We ran rev-vdW-DF2 on SiI2(CH3)2 on Mo(110) (remark: some starts fell apart, so it may be short-lived) and found that its d(I_ads–Mo_surf), shortest is 2.86 Å, its maximum C–Si bond distance in the adsorbate is 1.88 Å and its maximum Si–I bond distance in the adsorbate is 2.66 Å.
When HI adsorbed on Si-terminated Mo5Si3(110) is calculated with rev-vdW-DF2 (remark: some starts fell apart, so it may be short-lived), the d(I_ads–Mo_surf), shortest is 2.81 Å and the I–H bond length in the adsorbate is 1.70 Å.
We ran rev-vdW-DF2 on SiF3I adspecies on the Si termination of Mo3Si(110) and found that its d(I_ads–Mo_surf), shortest is 3.01 Å, its F–Si bond length in the adsorbate is 1.58 Å and its Si–I bond length in the adsorbate is 2.46 Å.